Computed values

crystal; space group; case; theory; remark; result
beta-gallium(III) oxide; -; tin at the gallium position, charge +1, on the Ga site with 6 O at 1.94 to 2.07 Å; r²SCAN; such values missed their lab check, which had only other elements; "initial-state Ga 2p core-level binding-energy shift relative to the perfect crystal, averaged over 2 atoms 3.1 Å from the defect center 0.46 eV; initial-state Ga 2p core-level binding-energy shift relative to the perfect crystal, averaged over 2 atoms 3.2 Å from the defect center 0.46 eV; initial-state Ga 2p core-level binding-energy shift relative to the perfect crystal, averaged over 4 atoms 3.4 Å from the defect center 0.40 eV"
wurtzite GaN; P63mc; Ge on Ga's site next to a vacancy of N, charge 0; r²SCAN; such values missed their lab check, which had only other elements; "initial-state Ga 2p core-level binding-energy shift relative to the perfect crystal, averaged over 3 atoms 2.4 Å from the defect center 0.36 eV; initial-state Ga 2p core-level binding-energy shift relative to the perfect crystal, averaged over 3 atoms 3.3 Å from the defect center 0.06 eV"
zincblende gallium(III) arsenide; -; defect pair of oxygen at the arsenic position and boron at the gallium position, charge -1; r²SCAN; "such values missed their lab check, which had only other elements; one k-point can split like atoms by about 0.3 eV"; "initial-state Ga 2p core-level shift ΔEB with respect to the perfect crystal for the atom at 2.4 Å from the defect centre 0.24 eV; initial-state Ga 2p core-level binding-energy shift relative to the perfect crystal, averaged over 2 atoms 3.0 Å from the defect center 0.09 eV; initial-state Ga 2p core-level binding-energy shift relative to the perfect crystal, averaged over 2 atoms 3.8 Å from the defect center -0.27 eV; initial-state Ga 2p core-level binding-energy shift relative to the perfect crystal, averaged over 2 atoms 4.7 Å from the defect center -0.42 eV; initial-state Ga 2p core-level shift ΔEB with respect to the perfect crystal for the atom at 5.4 Å from the defect centre -0.32 eV; initial-state Ga 2p core-level shift ΔEB with respect to the perfect crystal for the atom at 5.6 Å from the defect centre -0.39 eV"